Calculated properties

Within DFT (PBEsol), a cluster of 4 W atoms on a single layer of 1T-HfS2 (lowest-lying isomer found, unreacted with the support) (remark: the same calculation in r2SCAN+rVV10 missed its lab check; rests on an intact structure that is metastable against reacting with the surface; a cluster reacted with the surface in this method; the flat form isn't level) is found to have a binding energy per atom relative to isolated adatoms (positive = bound) of 0.49 eV, a binding energy of one atom to the rest of the adsorbed cluster, relative to an isolated adatom (positive if bound) of 1.63 eV, a ΔE per atom relative to bulk metal of 2.97 eV, an Eb = (E_slab + n E_atom − E_cluster/slab)/n of 6.17 eV and a reaction energy for dissociation into adsorbed fragments of 2 and 2 atoms of 3.88 eV. the gas-phase reaction Ca(OH)2 → Ca(OH) + OH was studied in a collision-limit estimate on r2SCAN-D4//PBE0-D3(BJ) (remark: not checked against measurements), where its log10 of the upper limit to the high-pressure-limit rate constant (s⁻¹) at 200 °C equals -31.8, its log10 of the upper limit to the high-pressure-limit rate constant (s⁻¹) at 300 °C equals -23.2 and its log10 of the upper limit to the high-pressure-limit rate constant (s⁻¹) at 400 °C equals -17.1. MoCl5 adsorbed on a full inhibitor layer of dichlorodimethylsilane (bound by SiMe2Cl2 → SiC2H6* + 2 Cl*; 2.0 per nm²) on clean tungsten (110) surface (1.48 nm² periodic slab model) was studied in rev-vdW-DF2//r2SCAN+rVV10 (remark: not checked against measurements; the inhibitors move aside, over an unknown barrier), where its non-dissociative adsorption energy (negative if bound) equals -2.16 eV. the gas-phase reaction Ru(CO)4(thf) → Ru(CO)3(thf) + CO (thf: tetrahydrofuran) was studied in a collision-limit estimate on ωB97M-V//PBE0-D3(BJ) (remark: not checked against measurements), where its log10 of the upper limit to the high-pressure-limit rate constant (s⁻¹) at 200 °C equals 6.7, its log10 of the upper limit to the high-pressure-limit rate constant (s⁻¹) at 300 °C equals 8.6 and its log10 of the upper limit to the high-pressure-limit rate constant (s⁻¹) at 400 °C equals 10.0. Within ωB97X-D3(BJ), the transition state of the gas-phase oxidative addition Co(CO)2(NO) + H2O → CoH(OH)(CO)2(NO) (singlet path) (remark: spin-contaminated) is found to have an imaginary frequency ν‡ (absolute value) of 857 cm⁻¹, a total Hirshfeld charge of the reactant 1 fragment of 0.21 e and a magnitude of the net spin population on the first reactant's atoms of 0.09. the formation of [Ge(C6H4O2)(OH)4]²⁻ and H⁺ from [Ge(C6H4O2)(OH)3]⁻ and H2O in water (ligand, in any protonation state: catecholate) was studied in PBE0-D3(BJ)/SMD//B3LYP-D4 with 12 explicit outer waters (remark: the same calculation in ωB97M-V/SMD missed its lab check; the method's mean absolute error on like measurements is 2.2 log units), where its acidity constant pK_a at 25 °C equals 7.7. Within ωB97M-V/C-PCM//B3LYP-D4, the reaction in which OH⁻, accompanied by N(CH3)4⁺, splits the Si–N bond of the silicon nitride model fragment Si(NHSiH3)3-NH2 in an aqueous medium (3 extra explicit H2O, [preassociated etchant] = 1 M, associative mechanism) (remark: this method missed its lab check; the change with temperature is unreliable; ωB97M-V's Si-N barriers are far below those from measured etch rates) is found to have a log₁₀(k_TST/s⁻¹) per bond (80 °C, [preassociated etchant] = 1 M) of 3.2. Within PBEsol ΔSCF on r2SCAN+rVV10 geometries, a C atom (in CO; bonded to O, and to 3 Co of the surface) of the adsorbed product of the step Ru(dmbd)(CO)3 → Ru(dmbd)(CO)2* + CO* (dmbd = 2,3-dimethylbutadiene) on adsorbate-free Co(0001) (adsorption density 1.19 nm⁻²) (remark: not checked against measurements; the product may have lower forms) is found to have a shift in carbon 1s binding energy, after adding the work function of the surface without adsorbates, from that of carbon bonded to oxygen and ruthenium in Ru(dmbd)(CO)3 vapor of -2.61 eV. A surface O atom (bonded to 3 Hf, and to Si of the adsorbate; 1.2 Å below the adsorbate-free surface's top heavy atom) beside intact adsorbed Si(OEt)4 on OH-terminated m-HfO2(-111) (terminal OH: 2.3 nm⁻², bridging OH: 2.3 nm⁻²) (adsorption density 0.76 nm⁻²) was studied in HSE06 ΔSCF on r2SCAN+rVV10 geometries (remark: its lab check passed, but had no case like this), where its EB(O 1s) (adsorbate-free surface E_vac = 0, calibrated to one experimental line) equals 535.46 eV and its oxygen 1s core-electron binding energy shift (ΔCEBE) from the same level in the substrate equals 0.27 eV. Interstitial H next to interstitial H in Cu2O (Pn-3m) (in its lowest form at each charge) was studied in DD-r2SCAN (remark: the supercell may bias an open shell's anisotropy; not checked against measurements), where its biaxial strain coefficient of the defect formation energy ((001) plane, tensile positive), lowest value over all orientations, charge state +1, Fermi energy at the valence-band edge equals -44 meV/%, its upper bound over defect orientations of the formation energy change per unit tensile biaxial strain in the (001) plane, charge +1, Fermi level at VBM equals 9 meV/%, its dE_f/dε for uniaxial stress ∥ [110] (ε > 0 in tension, q = +1, EF = E_VBM, min. over orientations) equals -19 meV/% and its max ∂E_form/∂ε for [110] uniaxial stress, tension positive, maximum taken over orientations, charge state q = +1, εF = VBM equals 7 meV/%. Within rev-vdW-DF2, the band of the antisymmetric Hf-O stretch of O bonded to two Hf (mixed with the motion of the slab's own bonds; one mode per cell) at the reacting site after the step Hf-O-H* + HfCl4 → Hf-O-HfCl3* + HCl (earlier: HfCl4 binds at O-H and loses Cl as HCl, then H2O replaces the grafted group's Cl with OH, releasing HCl (three times)) on α-cristobalite SiO2(101) with 4.9 single silanols per nm² (1.6 nm² cell) (remark: the product may have lower forms) is found to have an average length of the stretching bonds of 1.963 Å. Mn substituting for Ru at the coincidence interface of RuAl(110) with N-terminated TiN(111) (one solute atom per 1.64 nm², matched at 13:21 surface cells, rotated by 11.3°, TiN strained by 1.7% and -1.2%) was studied in DFT (r2SCAN) (remark: not checked against measurements; an idealized interface, with no sites tried inside the TiN; the host has moments that may be an artifact), where its ΔE_seg (substitutional site in bulk RuAl → TiN fracture surface, < 0 if bound) equals -0.91 eV. Within RPBE//rev-vdW-DF2, the reaction Ru(tmm)(CO)3* + O* → Ru(CH2C(CH)CH2)(CO)3* + OH* on Ru(0001) (tmm: trimethylenemethane) is found to have a ΔE‡ from the separately adsorbed reactants of 1.65 eV. CCCCC* decomposition to CCC* + C2* on an Si-terminated IrSi(011) slab with axes labelled so that b < a < c was studied in rev-vdW-DF2, where its transition-state C–C bond length for the bond being broken equals 2.07 Å, its absolute value of the transition-state imaginary frequency, frozen slab equals 425 cm⁻¹, its net adsorbate charge at the transition state from Bader analysis equals -2.56 e and its zero-point energy contribution to the forward activation barrier equals -0.06 eV. Within scalar-relativistic r2SCAN, an isolated pair of neutral N and O atoms (lowest electronic state found, the interaction energy over the bare nuclei's repulsion) (remark: not checked against measurements) is found to have a ratio of the interatomic potential to the unscreened nuclear Coulomb repulsion at 0.6 Å of 0.0509, a ratio of the interatomic potential to the unscreened nuclear Coulomb repulsion at 0.7 Å of 0.0254, a ratio of the interatomic potential to the unscreened nuclear Coulomb repulsion at 0.8 Å of 0.00941, a ratio of the interatomic potential to the unscreened nuclear Coulomb repulsion at 0.9 Å of -0.000546 and a ratio of the interatomic potential to the unscreened nuclear Coulomb repulsion at 1 Å of -0.00615. the Ga2Se3/Ga2Se3 bilayer with α-In2Se3-type layers, octahedral sides outward and stacking sequence AcBbA BcCaB (sites labeled bottom to top, uppercase for anions and lowercase for cations) was studied in r2SCAN+rVV10 (remark: not checked against measurements), where its distance from the top atomic plane of the lower layer to the bottom atomic plane of the upper layer equals 3.297 Å, its potential step (top vacuum minus bottom vacuum) equals -16.0 mV, its in-plane rigid-layer mode frequency equals 12.0 cm⁻¹, its LB mode frequency (rigid-layer approximation) equals 22.2 cm⁻¹, its interlayer electrostatic potential difference (top minus bottom, averaged over each layer's atoms) equals -17.3 mV and its bottom-to-top interlayer electron transfer Δn equals 0.62 ×10¹² cm⁻². Within ωB97M-V//r2SCAN+rVV10, the etch step (*Si)2SiCl2 + HCl(g) → (*Si)SiCl3 + *SiH (HCl breaking the Si-Si back bond; once the site has reacted with 1 HCl) on Si(111), with one Cl on each top Si atom (1.15 nm² cell) (remark: r2SCAN+rVV10 missed its lab check on barriers; includes the strain of a crowded layer) is found to have an activation barrier relative to the adsorbed state of 3.02 eV, an energy of the transition state relative to the isolated reactants of 2.86 eV, an activation barrier in the reverse direction of 2.87 eV and a maximum energy climb along the reaction path, from any state to a later one of 3.02 eV. Within r2SCAN+rVV10//rev-vdW-DF2, Al–N(CH3)2 bond cleavage in Al(N(CH3)2)(Cp)* to give Al(Cp)* and N(CH3)2* on the Al/Co-terminated (110) surface of CoAl (remark: this method puts whole depositions too far uphill; the slab's lower magnetic state isn't used) is found to have a reaction energy at infinite separation of the adsorbed species of 0.40 eV. Within B3LYP-D4/C-PCM, TS2 for cleavage of the Mo–O bond of the MoO3 model cluster MoO2(OH)-OMoO2OH by H3PO4 in water (3 further explicit waters, etchant at 1 mol/L, a path on which the metal first binds the new group; at this point: Mo-O breaks) is found to have an interatomic distance r(Mo-O) for the bond to the departing group of 2.964 Å and an imaginary frequency (absolute value) of 86 cm⁻¹. A Ga atom (bonded to 4 O; 2.73 Å from the defect) at interstitial H (charge -1; as a hydroxyl; nearest metals Zn at 2.4 Å, Ga at 2.5 Å, Ga at 2.7 Å, Zn at 2.9 Å and Zn at 2.9 Å) in InGaZnO4 in the amorphous state was studied in LAK on r2SCAN geometries (remark: such values missed their lab check; a learned potential made the glass; it may ionize in a larger cell; metals trap two of the electrons, and in HSE06 such forms are almost never as stable as charge +1), where its NQCC C_Q for Ga-71 equals 16.5 MHz. EtI adsorbed on hydroxylated α-Al2O3(0001), with 15.3 bridging OH per nm² (molecular adsorption, coverage 0.73 nm⁻²) was studied in r2SCAN+rVV10, where its surface distortion energy equals 0.03 eV, its molecular deformation energy on adsorption equals 0.00 eV, its adsorbate-slab interaction energy, excluding deformation energies equals -0.56 eV and its adsorption energy contribution from nonlocal vdW correlation equals -0.26 eV. Within CCSD(T)//PBE0-D3(BJ), the gas-phase reaction SnCl4 → SnCl3 + Cl is found to have a bond dissociation enthalpy at 298 K of 346.0 kJ/mol. Within HSE06 ΔSCF, an O atom (bonded to 2 Si at 1.62 Å with an angle of 127°; 5.0 Å into the amorphous SiO2 from the interface) in a stack of SiO2 on (001) germanium (remark: atoms' shifts narrowly missed their lab check; one small model of the interface) is found to have an O 1s BE shift (reference: mean peak position inside the amorphous SiO2 film) of -0.03 eV. Within ωB97M-V/SMD//B3LYP-D4, the intermediate in the aqueous oxidation of the Si-Si bond of Si(OSiH3)(SiH3)(OH)-SiH3 (a cluster model of silicon with oxygen) by HO2⁻ (3 further explicit waters, etchant at 1 mol/L, multistep oxidation; at this point: adduct) is found to have a Wiberg bond order between the central Si and the leaving Si of 0.89, an IAO net charge q(Si) of the central atom of 1.13 e and an IAO partial charge of the leaving silicon atom of 0.28 e. Within rev-vdW-DF2, adsorbed layer of I atoms on Si-terminated CoSi2(111) (periodic surface cell of 1.12 square nanometres) is found to have a φ (coverage 6.3 nm⁻²) of 4.33 eV, a q_Bader per adsorbate (average, 6.3 nm⁻²) of -0.28 e, a φ (coverage 7.2 nm⁻²) of 4.23 eV, a q_Bader per adsorbate (average, 7.2 nm⁻²) of -0.29 e, a φ (coverage 8.1 nm⁻²) of 4.40 eV and a q_Bader per adsorbate (average, 8.1 nm⁻²) of -0.30 e. Within HSE06 on r2SCAN+rVV10 geometries, Sr:ZrO2 in the antipolar Pbca phase, 3.12 cation% Sr, with compensating V_O on 1.56% of O sites (on a (111) polar-phase template at 0% epitaxial strain, in its own energetically favored orientation, one Zr31SrO63 quasirandom configuration) (remark: not checked against measurements) is found to have a highest occupied energy level vs. that of the ferroelectric Pca2_1 film, aligned on the anions of -0.10 eV and a ΔE_CBM vs polar Pca21 film (anion alignment) of 0.18 eV. the Tc + Rh system (two neutral atoms in free space) (vs. Ecm, classical scattering on the repulsive part of V(r), lowest state found) was studied in scalar-relativistic MP2 (remark: not checked against measurements; far from CCSD(T), as second order isn't enough), where its σMT(E = 100 eV) equals 4.44 Å². An O atom (bonded to 3 Hf at 2.00 to 2.12 Å; 3.4 Å into the monoclinic HfO2(001) from the electrode's outer plane) in a stack of monoclinic HfO2(001) slab confined between the (001) faces of two TaN electrodes was studied in PBEsol ΔSCF on r2SCAN geometries (remark: atoms' shifts narrowly missed their lab check; one small model of the interface; the stack has a lower, rebuilt form; the oxide's binding energies are probably too high), where its oxygen 1s photoelectron binding energy Eb below the Fermi level, calibrated to one experimental reference line equals 531.32 eV. An In atom (bonded to 5 O at 2.09 to 2.22 Å) in In2O3 in the amorphous state (pristine, quenched model 1) was studied in DFT (r2SCAN) (remark: such values missed their lab check, which had only other elements; a learned potential made the glass), where its ¹¹⁵In NMR quadrupolar coupling parameter C_Q equals 196 MHz and its EFG asymmetry parameter η equals 0.87. Within r2SCAN + a Boltzmann size-effect model, D0a MoNi3 ((100)-oriented top face, current direction [001], single-crystalline, specularity p = 0, a axis shorter than b) (remark: not checked against measurements; its bulk resistivity comes from a calculation that missed its lab check) is found to have a 295 K resistivity of a 5 nm-thick film of 78.0 uOhm cm, a 295 K resistivity of a 10 nm-thick film of 68.1 uOhm cm and a 295 K resistivity of a 20 nm-thick film of 62.8 uOhm cm. a pristine free-standing h-BN monolayer with one Se atom on its surface was studied in HSE06-D3(BJ) on r2SCAN+rVV10 geometries (remark: r2SCAN+rVV10 missed the one such barrier measured; bonds of the sheet break open; the atom probably desorbs more easily than it passes; partly strain, at r2SCAN+rVV10's lattice constant), where its energy barrier for passing through the sheet from the landing site equals 8.10 eV. a slab model of the tetragonal ZrO2 (110) surface (P42/nmc, free-standing, 5 cation layers) (indices based on a 3.6 × 3.6 × 5.2 Å unit cell, bare surfaces, symmetry preserved) was studied in r2SCAN+rVV10 (remark: the same calculation in HSE06 missed its lab check; keeps its phase only while its symmetry is held; the k-mesh can miss a band edge), where its ionisation energy from the bulk band edge (mean of both faces) equals 8.09 eV.